Calculated properties

NiHf(BO3)2 (R-3)
functional: r2SCAN+U
cell volume per atom: 9.7 Å^3/atom

Cs5Ge3(102) surface (C2)
functional: r²SCAN
vacuum work function: 1.59 eV

KGdO2 (R-3m)
functional: r2SCAN+rVV10
G: 52 GPa
modulus of elasticity in tension: 131 GPa

Cr2Ti2O7 (P-1)
functional: r2SCAN+U, with HSE06's ε∞
wavenumber of the highest vibrational mode at the Brillouin zone center with TO–LO splitting: 873 cm⁻¹